First-principles data

| Formula | Symmetry | Theory | Computed energy band gap [eV] |
|---|---|---|---|
| AsGaAlSb$_{3}$ | Imm2 | SCAN | 0.00 |